When tetragonal SnNb$_8$ (I4/mmm, #139) is calculated with r2SCAN+SOC, the atomic volume is 18.5 A^3/atom.
We ran GGA-PBEsol on trigonal AlIn$_3$As$_2$Sb$_2$ (P3m1, #156) and found that its Voigt–Reuss–Hill shear modulus is 22.21 GPa, its aggregate Young's modulus Y (VRH) is 58.07 GPa, its c$_{11}$ is 79.94 GPa, its c$_{12}$ is 38.18 GPa, its c$_{13}$ is 28.50 GPa and its c$_{33}$ is 102.0 GPa.